Computed values

4H-carborundum, Sb incorporated on the C sublattice (Sb_{C}), 4H structure, h site of the C sublattice, charge-neutral, 1 unpaired spin, 1×10²⁰ defects per cm³ by HSE06 (partly with r²SCAN force constants) + T-matrix and Boltzmann transport (remark: the same calculation in r2SCAN missed its lab check; leaves out scattering by the defect's spin or reorientation; from a small supercell, whose images affect the defect strongly) => avg. phonon-defect relaxation rate 1/τ_def (f = 2 THz) 2.2 ns⁻¹, avg. phonon-defect relaxation rate 1/τ_def (f = 3 THz) 44 ns⁻¹, avg. phonon-defect relaxation rate 1/τ_def (f = 4 THz) 520 ns⁻¹, avg. phonon-defect relaxation rate 1/τ_def (f = 6 THz) 72 ns⁻¹, avg. phonon-defect relaxation rate 1/τ_def (f = 8 THz) 110 ns⁻¹, avg. phonon-defect relaxation rate 1/τ_def (f = 12 THz) 110 ns⁻¹